Formula & Space group & Theory & Remark & ΔEf [eV atom⁻¹] \\
\hline
KSe2Tl & I4/mcm & r2SCAN+D3(BJ) & - & -0.83 \\
CsKNa2Te2 & P4mm & PBEsol+SOC & doubtful: it includes the strain energy of another functional's geometry & -0.98 \\
Ge4NiPt3Ti4 & P-43m & LDA & - & -0.86 \\
AsBa4Cl5 & Immm & MACE-MPA-0 (machine-learned potential) & - & -2.28 \\
CNbSnV & P-6m2 & HSE06 & - & -0.47 \\
AgAl3Co2 & P4/mmm & PET-OMat-S (machine-learned potential) & - & -0.42 \\
BaCaPb2Zn2 & P-3m1 & r2SCAN & - & -0.52 \\
MgPb2SnTe4 & P2/m & TPSS & doubtful: it includes the strain energy of another functional's geometry & -0.50 \\
HfSi6TiW & P2 & PET-OMAD-S (machine-learned potential) & - & -0.55 \\
Ga2Al2PAs3 & Fmm2 & r2SCAN & - & -0.56 \\
Ba5OSSb2 & P4/mmm & WC & doubtful: it includes the strain energy of another functional's geometry & -1.61 \\
AlRu7 & Fm-3m & RPA@r2SCAN & - & 0.02 \\
Mg3Si2Sr3Zn & P-62m & TM & - & -0.28 \\
EuNi3 & R-3m & PBEsol & - & -0.13 \\
CuGa2Ni2RuV2 & C222 & r2SCAN & - & -0.26 \\
AsBO3Sr3 & P6_3/mmc & PBEsol & - & -2.42 \\